Computed values

surface reaction SiHN(C(CH₃)(NCH₃))(CH₃)(ads) → SiN(C(CH₃)(NCH₃))(CH₃)(ads) + H(ads) on Ir(111)
functional: harmonic transition-state theory on rev-vdW-DF2
remark: this method missed its lab check on barriers
base-10 logarithm of the forward reaction rate constant in s⁻¹ at 200 °C: 5.3
base-10 logarithm of the forward reaction rate constant in s⁻¹ at 300 °C: 6.6
base-10 logarithm of the forward reaction rate constant in s⁻¹ at 400 °C: 7.5
log10 k_b (s⁻¹ per site, unit coverages) at 300 °C: 6.2

Al on B's site beside a vacancy of N in free-standing monolayer h-BN
functional: r2SCAN+rVV10
remark: a lower bound, as the guest's own compounds aren't counted; not checked against measurements
E_form of the neutral defect, B-rich, Al reference: fcc bulk: 4.81 eV
E_form of the neutral defect, N-rich, Al reference: fcc bulk: 4.81 eV

a-InGaO (In:Ga = 2:1), O atom (bonded to 4 In; 3.18 Å from the defect) at an O vacancy holding one H (charge -1; as H on metal; the missing O was bonded to 2 In and 1 Ga; nearest metals In at 1.4 Å, In at 1.9 Å, Ga at 2.2 Å, In at 3.4 Å and In at 3.4 Å)
functional: DFT-r2SCAN
remark: such values missed their lab check; a learned potential made the glass; metals trap two of the electrons, and in HSE06 such forms are almost never as stable as charge +1
¹⁷O QCC (C_Q): 1.84 MHz
EFG asymmetry parameter η: 0.53

HI adsorbed on the Ni (111) facet
functional: r2SCAN+rVV10//rev-vdW-DF2
remark: the same calculation in rev-vdW-DF2 missed its lab check on binding energies; some starts fell apart, so it may be short-lived
adsorption Gibbs free energy ΔG_ads(T, p) at T = 200 °C and p = 10 Pa, harmonic approximation: 0.40 eV
adsorption Gibbs free energy ΔG_ads(T, p) at T = 300 °C and p = 10 Pa, harmonic approximation: 0.61 eV
adsorption Gibbs free energy ΔG_ads(T, p) at T = 400 °C and p = 10 Pa, harmonic approximation: 0.83 eV